Hf2ZrCN2 in I4mm was studied in r²SCAN, where its density of states within about 0.2 eV of the Fermi energy equals 0.238 states/eV per atom.
The (11-20) surface of GaInAsSb in R3m (8.8 Å film) was studied in revPBE, where its ionisation energy equals 4.67 eV.
monoclinic BiCdS2I in C2/m was studied in PBEsol, where its electron effective mass equals 0.27 m_0.
Within MEAM (force field), a (111) slab of cubic Ni-Cu compound NiCu2 in Fm-3m (9.5 Å film) is found to have a surface energy σ of 0.94 J/m².
monoclinic Mg2GeSnN4 in Pc was studied in PET-OMAD-S (machine-learned potential), where its atomic volume equals 12.9 Å^3/atom.
Within MS2, Bi substituting for Sr (Bi_Sr) in orthorhombic SrKCO3F in Amm2 (under +2% of biaxial strain in the (11-20) plane, 1 in 4) is found to have a cell spin magnetic moment of 1 Bohr magnetons and a maximum local spin moment of 0.544 Bohr magnetons.
A (001) slab of epsilon-iron monosilicide in P213 (8.8 Å film) was studied in r²SCAN, where its magnetization M equals 0.76 μB/atom.
Within PBE+D3(BJ), a (100) slab of tetragonal gallium aluminum phosphide Ga2AlP3 in I-4m2 (5.8 Å film) is found to have an ionisation energy of 5.52 eV.
Within LDA, Sb substituting for Ge (Sb_Ge) (site 6 of 6) in triclinic ordered Si0.5Ge0.5 in P1 (1 in 24) is found to have a calculated widest DOS gap near the Fermi level EF of 0.453 eV and a calculated energy gap between occupied and unoccupied states of 0.000 eV. In the lab, Si0.5Ge0.5 (alloy, amorphous) shows an optical gap of 1.43 eV (film, hydrogenated a-Si,Ge:H, about 50 at.% Ge, magnetron sputtered, Tauc plot).
Within SevenNet-l3i5 (machine-learned potential), monoclinic ordered Hg0.125Zn0.875S in Pm is found to have an atomic volume of 21.0 Å^3/atom.
Within PBEsol, Ge substituting for Si (Ge_Si) in monoclinic ZnAg2SiO4 in Pc (1 in 4) is found to have a calculated widest DOS gap near the Fermi level EF of 0.350 eV and a calculated energy gap between occupied and unoccupied states of 0.350 eV.
Within HSE06+D3(BJ), cubic MgO (magnesium monoxide) in Fm-3m is found to have a calculated minimum vertical band gap of 6.152 eV. When it is measured, the band gap is 7.7 eV (approximate).